Cu3AuSn6 (R-3m, no. 166), -1% uniaxial strain along [0001] by HSE → mean density of states in a window of roughly ±0.2 eV centred on E_F 0.355 states/eV per atom, E_strain 0.434 meV atom⁻¹, uniaxial normal stress (compression negative) -0.768 GPa
Ru4Cu (I4/m, no. 87), +1.8% shear strain between [100] and [001] by GGA-PBEsol → mean density of states in a window of roughly ±0.2 eV centred on E_F 1.247 states/eV per atom, E_strain 2.414 meV atom⁻¹, shear stress component 3.256 GPa
Pd4Ag5 (Immm), +3% biaxial strain in the (100) plane by LDA → mean density of states in a window of roughly ±0.2 eV centred on E_F 0.503 states/eV per atom
ZnS (Pm-3m, no. 221) by LDA → mean density of states in a window of roughly ±0.2 eV centred on E_F 0.596 states/eV per atom, average band velocity magnitude at E_F 6.483 10⁵ m/s
ScMnRuGe2 (I-4m2, no. 119), on the lattice of YMnRuGe2 by GGA-PBEsol → mean density of states in a window of roughly ±0.2 eV centred on E_F 0.377 states/eV per atom, spin polarization P close to the Fermi level 26.13 %, maximum spin magnetic moment on a single atom 2.780 μ_B
RuCo2NiAl4 (P4/mmm, no. 123), -1.2% biaxial strain in the (100) plane by HSE → mean density of states in a window of roughly ±0.2 eV centred on E_F 0.220 states/eV per atom, spin polarization P close to the Fermi level 9.59 %, maximum spin magnetic moment on a single atom 1.237 μ_B
Pd3In2Sn3 (R-3m, no. 166), at 5 GPa by r²SCAN → mean density of states in a window of roughly ±0.2 eV centred on E_F 0.329 states/eV per atom
Zr4GaSi (I422, no. 97), at 1.5 GPa by LDA → mean density of states in a window of roughly ±0.2 eV centred on E_F 0.775 states/eV per atom
Ru2V2CN3 (Cmmm) by GGA-PBEsol → mean density of states in a window of roughly ±0.2 eV centred on E_F 0.847 states/eV per atom
WIr3Co2 (C2/m, no. 12) by GGA-PBEsol → mean density of states in a window of roughly ±0.2 eV centred on E_F 1.149 states/eV per atom, spin polarization P close to the Fermi level -21.49 %, maximum spin magnetic moment on a single atom 1.059 μ_B
Mg3Pd4Ga2 (P-3m1, no. 164), +2.4% biaxial strain in the (0001) plane by HSE → mean density of states in a window of roughly ±0.2 eV centred on E_F 0.295 states/eV per atom, average in-plane stress (tensile positive) 4.613 GPa
MnP-type WP by vdW-DF-cx → mean density of states in a window of roughly ±0.2 eV centred on E_F 0.397 states/eV per atom
MnRuBr6 (C2/m, no. 12), -1.6% biaxial strain in the (010) plane by rev-vdW-DF2 → mean density of states in a window of roughly ±0.2 eV centred on E_F 0.760 states/eV per atom, spin polarization P close to the Fermi level -14.96 %, maximum spin magnetic moment on a single atom 3.841 μ_B, E_strain 2.860 meV atom⁻¹, average in-plane stress (tensile positive) -1.089 GPa
TaTi2SiC4 (P3m1, no. 156) by r²SCAN → mean density of states in a window of roughly ±0.2 eV centred on E_F 0.270 states/eV per atom
Mg2ScZn (I4/mmm, no. 139) by LDA → mean density of states in a window of roughly ±0.2 eV centred on E_F 0.468 states/eV per atom
IrB (Cmcm, no. 63), +3% biaxial strain in the (010) plane by rev-vdW-DF2 → mean density of states in a window of roughly ±0.2 eV centred on E_F 0.106 states/eV per atom
CoRhCl6 (R-3, no. 148) by GGA-PBEsol (remark: doubtful: the run may have ended in a false, metastable or unconverged electronic or spin state) → mean density of states in a window of roughly ±0.2 eV centred on E_F 1.034 states/eV per atom, spin polarization P close to the Fermi level -32.16 %, maximum spin magnetic moment on a single atom 2.341 μ_B
YCuO3 (R-3c, no. 167), +0.8% biaxial strain in the (0001) plane by GGA-PBEsol → mean density of states in a window of roughly ±0.2 eV centred on E_F 0.252 states/eV per atom, E_strain 1.208 meV atom⁻¹, average in-plane stress (tensile positive) 2.688 GPa
BeCu2PbSe4 (I-42m, no. 121) by GGA-PBEsol → mean density of states in a window of roughly ±0.2 eV centred on E_F 0.383 states/eV per atom
rock-salt TaC (Fm-3m, no. 225), +0.8% uniaxial strain along [110] by HSE → mean density of states in a window of roughly ±0.2 eV centred on E_F 0.252 states/eV per atom, average band velocity magnitude at E_F 11.89 10⁵ m/s, E_strain 1.140 meV atom⁻¹, uniaxial normal stress (compression negative) 4.182 GPa
TaMo2Se2Te4 (P3m1, no. 156) by SCAN → mean density of states in a window of roughly ±0.2 eV centred on E_F 0.456 states/eV per atom
Sn2PSe2 (R-3m, no. 166), +0.8% uniaxial strain along [11-20] by vdW-DF-cx → mean density of states in a window of roughly ±0.2 eV centred on E_F 0.231 states/eV per atom
Zr2Ru3CoSi2Ge (Amm2, no. 38) by r²SCAN → mean density of states in a window of roughly ±0.2 eV centred on E_F 0.543 states/eV per atom
ScPtAu7 (Imm2, no. 44) by r²SCAN → mean density of states in a window of roughly ±0.2 eV centred on E_F 0.404 states/eV per atom, G_H 17.58 GPa, VRH Young's modulus 50.78 GPa, Poisson's ratio ν_H in the Hill approximation 0.445, longitudinal wave velocity of the polycrystalline aggregate 3.206 km/s, transverse sound velocity v_t of the polycrystalline aggregate 1.013 km/s